Compound  Symmetry  Case  Method  Remark  Result
Li4SrSe2Br2  P4/mmm  uniaxial strain ∥ [110]: +0.75%  PET-OMAD-S (machine-learned potential)  -  E_strain 0.160 meV/atom; uniaxial normal stress (compression negative) 0.276 GPa
HfWN2  P-6m2  (10-10) plane strained biaxially by +1%  SevenNet-l3i5 (machine-learned potential)  -  E_strain 3.372 meV/atom; average in-plane stress (tensile positive) 4.951 GPa
titanium aluminum carbide 312  P63/mmc  (0001) plane strained biaxially by -0.75%  PET-OMat-S (machine-learned potential)  -  E_strain 1.710 meV/atom; average in-plane stress (tensile positive) -2.903 GPa
ordered In0.5Ga1.5O3  Cm  (100) plane strained biaxially by +3.6%  PBE  -  E_strain 12.36 meV/atom; average in-plane stress (tensile positive) 3.714 GPa
In2S3  R-3c  +0.8% biaxial strain in the (0001) plane  BLYP  -  E_strain 1.169 meV/atom; average in-plane stress (tensile positive) 0.922 GPa
Ta2Nb3C2N3  Amm2  (001) plane strained biaxially by +2%  PET-MAD-S 1.6 (machine-learned potential)  -  E_strain 17.35 meV/atom; average in-plane stress (tensile positive) 12.12 GPa
ordered W0.5Mo0.5O3  P4mm  (001) plane strained biaxially by -2.4%  PBE  -  E_strain 17.16 meV/atom; average in-plane stress (tensile positive) -7.025 GPa
SiO2  P1  -3.6% biaxial strain in the (001) plane  PET-MAD-S 1.6 (machine-learned potential)  -  E_strain 10.39 meV/atom; average in-plane stress (tensile positive) -2.497 GPa
AlB2-type ScB2  P6/mmm  -1.5% uniaxial strain along [1-100], other dimensions held  MACE-MPA-0 (machine-learned potential)  -  E_strain 3.478 meV/atom; uniaxial normal stress (compression negative) -7.496 GPa
WTi2VO8  C222  +3.6% uniaxial strain along [010], other dimensions held  SevenNet-0 (machine-learned potential)  doubtful: it relaxed to a cell whose proportions differ from the given one's by over 8%  E_strain 8.079 meV/atom; uniaxial normal stress (compression negative) 5.822 GPa
CdZnW2O8  P2  uniaxial strain ∥ [010]: +1%  CHGNet 0.3.0 (machine-learned potential)  -  E_strain 0.283 meV/atom; uniaxial normal stress (compression negative) 0.733 GPa
hexagonal close-packed nickel  -  uniaxial [1-100] strain of +1.6%, laterally clamped  MACE-MPA-0 (machine-learned potential)  -  E_strain 2.752 meV/atom; uniaxial normal stress (compression negative) 4.962 GPa
La4TeS3O4  Cm  (100) biaxial strain, ε_∥ = +1%, ε_⊥ = 0  PBE  -  E_strain 1.920 meV/atom; average in-plane stress (tensile positive) 1.619 GPa
gallium(III) arsenide  -  uniaxial strain ∥ [001]: -3%  Tersoff (force field)  -  E_strain 6.034 meV/atom; uniaxial normal stress (compression negative) -2.772 GPa
Pb3SnTi2O9  Pmm2  +1.2% biaxial strain in the (010) plane  PBE  -  E_strain 1.058 meV/atom; average in-plane stress (tensile positive) 1.203 GPa
NbNO  I41md  +2% uniaxial strain along [110]  PBE  -  E_strain 2.879 meV/atom; uniaxial normal stress (compression negative) 3.536 GPa
In2AlAs2Sb  Imm2  +2.4% uniaxial strain along [001], other dimensions held  PBE  -  E_strain 3.832 meV/atom; uniaxial normal stress (compression negative) 1.683 GPa
Li3SbO4  I4/mmm  +0.8% biaxial strain in the (001) plane  vdW-DF-cx  -  E_strain 1.135 meV/atom; average in-plane stress (tensile positive) 2.326 GPa
ordered Ta0.5Nb0.5Ru3  P4/mmm  uniaxial [100] strain of +1.5%, laterally clamped  PBEsol  doubtful  E_strain 3.715 meV/atom
gallium(III) nitride  -  (10-10) plane strained biaxially by +1.6%  PET-OMAD-S+D3(BJ) (machine-learned potential)  -  E_strain 6.587 meV/atom; average in-plane stress (tensile positive) 5.756 GPa
LaYScAlO6  R3  (10-10) plane strained biaxially by +0.8%  PET-MAD-S 1.6 (machine-learned potential)  -  E_strain 1.396 meV/atom; average in-plane stress (tensile positive) 2.342 GPa
Sr2HfZrN4  C2/m  uniaxial [100] strain of +4.5%, laterally clamped  PET-OMat-S (machine-learned potential)  -  E_strain 27.44 meV/atom; uniaxial normal stress (compression negative) 13.00 GPa
ordered Ga1.5Al0.5O3  Cm  (100) biaxial strain, ε_∥ = -2.4%, ε_⊥ = 0  MACE-MPA-0 (machine-learned potential)  -  E_strain 15.65 meV/atom; average in-plane stress (tensile positive) -10.31 GPa
Sn3C2Ge  I-4m2  -1% uniaxial strain along [110]  PBEsol  -  E_strain 0.718 meV/atom; uniaxial normal stress (compression negative) -0.952 GPa